When Y<sub>4</sub>RuAl<sub>12</sub> (space group Im-3m, cubic) is calculated with r²SCAN, the plasma frequency ω<sub>p</sub> is 3.51 eV, the root-mean-square Fermi velocity is 4.48 ×10⁵ m/s and the ρλ is 20.1 ×10⁻¹⁶ Ω m². We ran r²SCAN on Ca<sub>3</sub>ZnIn (space group Cmcm, orthorhombic) and found that its ρλ product along the least favorable axis is 20.8 ×10⁻¹⁶ Ω m².